Formula, Symmetry, Case, Method, Result
BaTa2As2O11, R-3m, -1.2% biaxial strain in the (11-20) plane, DFT (PBEsol), "energy relative to the unstrained cell 2.048 meV/atom; mean in-plane stress, positive in tension -1.793 GPa"
Ga3Hf2Ir3Mg3Ti, "Imm2, orthorhombic", "(001)-plane biaxial strain: +3.6%, cell clamped out of plane", vdW-DF2, "energy relative to the unstrained cell 29.52 meV/atom; mean in-plane stress, positive in tension 7.115 GPa"
intermetallic NbPtCu4, "F-43m, cubic", biaxially strained by +1.6% in the (110) plane, MACE-MPA-0 (machine-learned potential), "energy relative to the unstrained cell 6.143 meV/atom; mean in-plane stress, positive in tension 4.568 GPa"
BaFe2C2 (barium iron carbide), "I4/mmm, tetragonal", biaxially strained by +1.5% in the (001) plane, MACE-MPA-0 (machine-learned potential), "energy relative to the unstrained cell 6.009 meV/atom; mean in-plane stress, positive in tension 4.463 GPa"
Br2ILa, "Cmc21, orthorhombic", [100] axis strained uniaxially by -1%, rVV10, "energy relative to the unstrained cell 0.498 meV/atom; uniaxial stress, positive in tension -0.460 GPa"
GeSi3, I-42d, +1.5% uniaxial strain along [100], GFN1-xTB (tight binding), "energy relative to the unstrained cell 1.354 meV/atom; uniaxial stress, positive in tension 1.294 GPa"
In2LiSbTe2, "I-4m2, tetragonal", biaxially strained by +0.75% in the (110) plane, DFT (r2SCAN), "energy relative to the unstrained cell 0.459 meV/atom; mean in-plane stress, positive in tension 0.285 GPa"
In2Ga2BAs5, I-4m2, +4.5% uniaxial strain along [110], DFT (LDA), "energy relative to the unstrained cell 10.27 meV/atom; uniaxial stress, positive in tension 3.445 GPa"